BeLiP [F-43m, no. 216], (110) face by r2SCAN+rVV10 → IP 4.15 eV
HfO7SnTi2 [Cm, no. 8], gap: G0W0 by the Bethe-Salpeter equation (on r2SCAN's bands) → Bethe-Salpeter binding energy Eb of the first singlet exciton 0.469 eV, splitting between the lowest singlet exciton and the first bright exciton 221 meV, energy difference ΔE between the first non-dark singlet state and the lowest singlet state 221 meV, total oscillator strength of the first bright excitonic transition 0.19 per nm³, polarization-maximized oscillator strength of the lowest bright excitonic transition 0.6 per nm³, exciton singlet–triplet splitting 10.6 meV
antimony(III) oxide fluoride [P4/nmm, no. 129] by r2SCAN+rVV10 → formation energy -1.84 eV/atom
Al3Re4 [I4/mmm, no. 139] by r2SCAN → volumetric mass density 13.82 g/cm^3, energy above the lowest-energy combination of other phases 229 meV/atom, energy of cohesion 5.96 eV/atom, electronic DOS g(EF) 0.84 per eV per atom